Computed values

- In2Ga3AlN6 (space group R3, no. 146), C_N (site 4 of 4), sublattice concentration 1/12: TM calculated widest band gap in the vicinity of the Fermi level 0.619 eV, calculated gap between the highest occupied and lowest unoccupied levels 0.000 eV
- Pd4Cu3Sn2 (space group C2/m, no. 12): r2SCAN+rVV10 (remark: doubtful: it includes the strain energy of another functional's geometry) formation energy per atom -0.4 eV atom⁻¹
- HfTiSnS6, 2D sheet: SG4 (remark: doubtful) ionization potential 6.2 eV
- Li2BaCaBi2 (space group C2/m, no. 12): HSE06 hybrid DFT compression modulus 32 GPa